Computed values

gaseous SeCl(NEt2), name: chloro(diethylamido)selenium by G0W0@ωB97X-D3(BJ)//ωB97X-D3(BJ) (remark: not checked against measurements) -> vertical ionization energy from occupied level 16 (counted from the HOMO, degenerate levels as one) 20.5 eV, vertical ionization energy from occupied level 17 (counted from the HOMO, degenerate levels as one) 21.9 eV, vertical ionization energy from occupied level 18 (counted from the HOMO, degenerate levels as one) 23.4 eV, vertical ionization energy from occupied level 19 (counted from the HOMO, degenerate levels as one) 24.8 eV, vertical ionization energy from occupied level 20 (counted from the HOMO, degenerate levels as one) 25.1 eV, vertical ionization energy from occupied level 21 (counted from the HOMO, degenerate levels as one) 28.7 eV
gaseous GeF4(NHMe2), name: (dimethylamine)tetrafluorogermanium by G0W0@ωB97X-D3(BJ)//ωB97X-D3(BJ) (remark: not checked against measurements) -> vertical ionization energy from occupied level 16 (counted from the HOMO, degenerate levels as one) 22.9 eV, vertical ionization energy from occupied level 17 (counted from the HOMO, degenerate levels as one) 24.5 eV, vertical ionization energy from occupied level 18 (counted from the HOMO, degenerate levels as one) 30.4 eV, vertical ionization energy from occupied level 19 (counted from the HOMO, degenerate levels as one) 35.4 eV, vertical ionization energy from occupied level 20 (counted from the HOMO, degenerate levels as one) 36.5 eV